DFT results

1. MnCoS (#216): PBEsol lattice constant a 5.346 Å, density 6.345 g/cm³, mean distance to the nearest neighbour 2.315 Å, shortest distance from Mn to its first shell of neighbours 2.315 Å, longest distance from Mn to its first shell of neighbours 2.315 Å
2. ScTaSbP (#187), [1-100] axis strained uniaxially by +1.2%: PBEsol lattice constant a 3.691 Å, lattice constant c 13.20 Å, density 8.142 g/cm³, mean distance to the nearest neighbour 2.595 Å, shortest distance from Ta to its first shell of neighbours 2.477 Å, longest distance from Ta to its first shell of neighbours 2.486 Å